r2SCAN meta-GGA predicts that ZrHf5N6 (C2/m, monoclinic) has a formation energy of -1.89 eV atom⁻¹. r²SCAN+rVV10 gives TiNi2Te3 (P2_1/m, monoclinic) a formation energy of -0.51 eV atom⁻¹. r2SCAN meta-GGA gives Ti3Zr2Pb5O15 (Pmm2, orthorhombic) a formation energy of -2.61 eV atom⁻¹. r²SCAN+rVV10 predicts that MoInO4 (P2/c, monoclinic) has a formation energy of -2.01 eV atom⁻¹. HSE06 hybrid DFT predicts that BiTiNbO6 (Pna21) has a formation energy of -2.48 eV atom⁻¹. r²SCAN+rVV10 gives SnIn2Se4 (Fddd, orthorhombic) a formation energy of -0.57 eV atom⁻¹. r2SCAN meta-GGA predicts that Tl2Ti2O7 (Fd-3m) has a formation energy of -2.09 eV atom⁻¹. r2SCAN meta-GGA gives Mn3V3Si2 (R3m, rhombohedral) a formation energy of -0.39 eV atom⁻¹. r2SCAN meta-GGA predicts that AuCuF5 (P-1, triclinic) has a formation energy of -1.47 eV atom⁻¹. HSE06 hybrid DFT predicts that cubic double perovskite WMgPb2O6 has a formation energy of -1.87 eV atom⁻¹. r2SCAN meta-GGA gives Rh7Lu (Fm-3m, cubic) a formation energy of -0.30 eV atom⁻¹. r2SCAN meta-GGA gives Cu9NaSi3 (C2/m, monoclinic) a formation energy of -0.04 eV atom⁻¹.